compound & space group & case & theory & remark & result \\
\hline
ScSe3 & Cmcm & +2.4% uniaxial strain along [010] & SOGGA & - & density of states within about 0.2 eV of the Fermi level 0.189 states/eV per atom \\
AgCuTa & P4/nmm & - & vdW-DF3-opt2 & - & density of states within about 0.2 eV of the Fermi level 0.410 states/eV per atom \\
CuNiSn & Imma & at 4.5 gigapascals & HISS & - & density of states within about 0.2 eV of the Fermi level 0.282 states/eV per atom \\
CoSn$_4$ & P4/nbm & - & MS-PBEl & doubtful & density of states within about 0.2 eV of the Fermi level 0.349 states/eV per atom \\
As$_5$BGa$_3$In & R3m & at 2 gigapascals & SCAN & - & density of states within about 0.2 eV of the Fermi level 0.026 states/eV per atom \\
Pt4Pd4Ga & I4/mmm & on the lattice of Pt4Ni4Ga & AM05 & - & density of states within about 0.2 eV of the Fermi level 0.845 states/eV per atom \\
CSi$_4$ & I4$_1$/amd & - & DFT-r2SCAN & - & density of states within about 0.2 eV of the Fermi level 0.083 states/eV per atom \\
Zr3Pd5 & P4/mmm & - & DFT-PBEsol & - & density of states within about 0.2 eV of the Fermi level 0.543 states/eV per atom \\
Ba4AsSe3 & Pm-3m & - & rMS-RPBEl & - & density of states within about 0.2 eV of the Fermi level 0.599 states/eV per atom \\
SnSi4CGe4 & I-4m2 & - & AM05 & - & density of states within about 0.2 eV of the Fermi level 0.161 states/eV per atom \\
Ti2PtSe6 & C2/m & at 1.5 GPa & rVV10 & - & density of states within about 0.2 eV of the Fermi level 0.221 states/eV per atom \\
CdSe$_2$ & Fm$\bar{3}$m & - & WC & - & density of states within about 0.2 eV of the Fermi level 0.734 states/eV per atom; mean Fermi velocity 7.217 10⁵ m/s \\